At the RPBE level, the (11-20) surface of TiCrC2 (R-3m) (8.8 Å film) (remark: doubtful) shows a D(E) averaged from about 0.2 eV below to about 0.2 eV above EF of 0.444 states/eV per atom.

At the LDA level, a (11-20)-oriented surface of HfZr (P-6m2, No. 187) (6.4 Å thick film) (remark: doubtful) shows a D(E) averaged from about 0.2 eV below to about 0.2 eV above EF of 1.155 states/eV per atom.